Calculated properties

revPBE gives dilithium oxide (Li2O) [Pn-3m] a theoretical smallest direct gap of 3.259 eV.
HSE06 gives ordered Ba0.5Sr0.5Hf0.5Zr0.5O3 [Pmmm] a theoretical smallest direct gap of 4.965 eV.
PBEsol+D3 gives InB5N3P3 [Amm2] a theoretical smallest direct gap of 0.368 eV.
HSE06@PBE predicts that Zn3Mg3S5Se [P3m1] (-0.75% strain applied along the [11-20] axis) has a theoretical smallest direct gap of 2.852 eV.